DFT results

tetragonal Sr4Au4BiSb [P4/m] / optB88-vdW (remark: doubtful: it includes the strain energy of another functional's geometry) / alloy formation enthalpy from the P4/mbm parent compounds Sr2Au2Bi and Sr2Au2Sb: 0.082 meV per atom